First-principles data

According to HSE06 ΔSCF on r²SCAN+rVV10 geometries, a surface Hf atom (bonded to 4 F and 4 O; 2.2 Å below the adsorbate-free surface's top heavy atom) beside intact adsorbed W(CO)6 on fluorinated m-HfO2(-111) at a coverage of 18.3 F atoms nm⁻² (coverage 0.76 per nm²) (remark: its lab check passed, but had no case like this; the surface is metastable, as it has a lower form; a bond of the surface opens; less sure, as electrons probably drifted into a level that the hole pulls down; less sure for a transition metal in a compound) has a core-level Hf 4f7/2 binding-energy shift (relative to the substrate's own line) of 0.99 eV.